Computed values

Q: What does r²SCAN give for the yttrium manganese oxide YMn3O5 (space group No. 156)?
A: The ρ is 4.81 g/cc, the decomposition energy ΔE$_{d}$ (compound minus competing phases) is 27 meV per atom and the cohesive energy of the solid is 5.62 eV atom⁻¹.

Q: What does r²SCAN give for Sc$_{2}$TaNiOs$_{4}$B$_{2}$ (space group P4/mbm, tetragonal)?
A: The ρ is 13.75 g/cc, the decomposition energy ΔE$_{d}$ (compound minus competing phases) is -36 meV per atom, the cohesive energy of the solid is 7.14 eV atom⁻¹ and the electronic density of states at the Fermi level N(E$_{F}$) is 0.52 per eV per atom.

Task: estimate the r2SCAN+rVV10 result for LaRhS$_{3}$ (lanthanum rhodium sulfide) (space group Pnma, orthorhombic).
Answer: ρ 5.80 g/cc, decomposition energy ΔE$_{d}$ (compound minus competing phases) 2 meV per atom and cohesive energy of the solid 5.45 eV atom⁻¹

Q: What does r²SCAN give for GaNbO2 (space group P21/m)?
A: The ρ is 5.41 g/cc, the decomposition energy ΔE$_{d}$ (compound minus competing phases) is 54 meV per atom, the cohesive energy of the solid is 5.78 eV atom⁻¹ and the electronic density of states at the Fermi level N(E$_{F}$) is 0.05 per eV per atom.

Q: What does r2SCAN+D4 give for TeO$_{2}$ (space group P2$_{1}$/c, monoclinic)?
A: The ρ is 5.59 g/cc and the decomposition energy ΔE$_{d}$ (compound minus competing phases) is 21 meV per atom.
In experiments on TeO2 (P41212), the density is 5.9 g/cm³.

Task: estimate the r2SCAN+U result for CuNi$_{2}$CrO$_{6}$ (copper nickel chromium oxide) (space group P2$_{1}$/m, monoclinic).
Answer: ρ 5.19 g/cc, decomposition energy ΔE$_{d}$ (compound minus competing phases) 54 meV per atom and electronic density of states at the Fermi level N(E$_{F}$) 0.09 per eV per atom

Task: estimate the r2SCAN+U result for Mn$_{2}$Fe$_{2}$OsF$_{15}$ (manganese iron osmium fluoride) (space group C2/c, monoclinic).
Answer: ρ 4.40 g/cc and decomposition energy ΔE$_{d}$ (compound minus competing phases) 13 meV per atom

Q: What does PBEsol give for FeCoB (iron cobalt boride) (space group Fmmm, orthorhombic)?
A: The ρ is 8.16 g/cc and the electronic density of states at the Fermi level N(E$_{F}$) is 0.74 per eV per atom.

Q: What does r2SCAN+U give for Cs23Ca3GdNi4F48 (space group Cm)?
A: The ρ is 4.35 g/cc and the decomposition energy ΔE$_{d}$ (compound minus competing phases) is 29 meV per atom.

Task: estimate the r2SCAN+rVV10 result for RuWO$_{5}$ (ruthenium tungsten oxide) (space group Cc, monoclinic).
Answer: ρ 7.66 g/cc, decomposition energy ΔE$_{d}$ (compound minus competing phases) 58 meV per atom and cohesive energy of the solid 6.00 eV atom⁻¹

Q: What does r²SCAN give for Ru3B4 (space group P63/mmc)?
A: The ρ is 8.59 g/cc, the decomposition energy ΔE$_{d}$ (compound minus competing phases) is 135 meV per atom, the cohesive energy of the solid is 6.46 eV atom⁻¹ and the electronic density of states at the Fermi level N(E$_{F}$) is 0.31 per eV per atom.

Q: What does r2SCAN+rVV10 give for Ag$_{2}$InSbO$_{6}$ (space group Pc, monoclinic)?
A: The ρ is 7.13 g/cc, the decomposition energy ΔE$_{d}$ (compound minus competing phases) is 42 meV per atom and the cohesive energy of the solid is 4.00 eV atom⁻¹.

Q: What does r²SCAN give for NaCa$_{6}$Mn$_{7}$Te$_{14}$ (sodium calcium manganese telluride) (space group R$\bar{3}$, rhombohedral)?
A: The ρ is 5.08 g/cc, the decomposition energy ΔE$_{d}$ (compound minus competing phases) is 87 meV per atom, the cohesive energy of the solid is 3.53 eV atom⁻¹ and the electronic density of states at the Fermi level N(E$_{F}$) is 0.24 per eV per atom.

Task: estimate the r2SCAN+rVV10 result for BiAs (bismuth arsenide) (space group C2/m, monoclinic).
Answer: ρ 8.25 g/cc, decomposition energy ΔE$_{d}$ (compound minus competing phases) 54 meV per atom, cohesive energy of the solid 2.78 eV atom⁻¹ and electronic density of states at the Fermi level N(E$_{F}$) 0.11 per eV per atom

Task: estimate the PBEsol result for Nb$_{2}$VN$_{3}$ (niobium vanadium nitride) (space group P$\bar{3}$m1, trigonal).
Answer: ρ 7.81 g/cc, decomposition energy ΔE$_{d}$ (compound minus competing phases) 75 meV per atom and electronic density of states at the Fermi level N(E$_{F}$) 0.35 per eV per atom

Task: estimate the r2SCAN+rVV10 result for LiHgAs (lithium mercury arsenide) (space group Pnma, orthorhombic).
Answer: ρ 7.43 g/cc, decomposition energy ΔE$_{d}$ (compound minus competing phases) 28 meV per atom, cohesive energy of the solid 2.16 eV atom⁻¹ and electronic density of states at the Fermi level N(E$_{F}$) 0.01 per eV per atom